crystal  space group  theory  result
Rh2LaSi2  I4/mmm  r2SCAN  Re ε_r at 633 nm wavelength 1.6; imaginary relative permittivity (2nk) at 633 nm 15
BaRbAs3  C2/m  r²SCAN+rVV10  E_hull 29 meV per atom; atomisation energy per atom 3.26 eV/atom; ρ 4.49 g/cm^3
TiRh5Ga4  P4/mmm  r2SCAN  modulus of rigidity 84.2 GPa; modulus of elasticity 223 GPa; negative ratio of transverse to axial strain 0.32; ρ 10.1 g/cm^3; bulk modulus (K) 211 GPa; universal elastic anisotropy index 0.11
WSrF6  P-1  r²SCAN+U  unsigned on-site spin magnetic moment (W, w/ SOC) 0.90 μB